Calculations on a neutral N vacancy in Mg3MnN3 [P-3] (42-atom cell) with mTASK yield a net spin magnetisation per cell of 1 μB and a maximum local spin moment of 3.275 μB. Calculations on nitrogen incorporated on the oxygen sublattice (5-fold site) in ZnSr2TeO6 [C2/m, #12] (site fraction 1/24) with r2SCAN yield a net spin magnetisation per cell of 1 μB and a maximum local spin moment of 0.683 μB. With r2SCAN, we obtain for copper incorporated on the magnesium sublattice in AlMgNO [Pca21, #29] (site fraction 1/8) a net spin magnetisation per cell of 1 μB and a maximum local spin moment of 0.568 μB. With r²SCAN+rVV10, we obtain for a neutral sulfur vacancy (site 2 of 5) in MoW3S5Te3 [Pm, #6] (calculated in a cell of 24 atoms) (remark: doubtful) a net spin magnetisation per cell of 0.225 μB and a maximum local spin moment of 0.125 μB. Calculations on neutral antisite sodium on the tin sublattice in SnCdNa2O4 [P2/m, #10] (calculated in a cell of 32 atoms) with N12 yield a net spin magnetisation per cell of 3 μB and a maximum local spin moment of 0.414 μB. Calculations on a neutral cesium vacancy in CoPd2Cs2S4 [Fmmm, #69] (calculated in a cell of 36 atoms) with Hartree-Fock yield a net spin magnetisation per cell of 3 μB and a maximum local spin moment of 1.043 μB. Calculations on Ge substituting for P (next to 4 Al) in In3Al3N4P2 [P1] (1 in 4) with TM (remark: doubtful) yield a net spin magnetisation per cell of 0.437 μB and a maximum local spin moment of 0.070 μB. With LDA, we obtain for zinc incorporated on the gallium sublattice in H3GaNF3 [C2, #5] (site fraction 1/6) a net spin magnetisation per cell of 1 μB and a maximum local spin moment of 0.469 μB.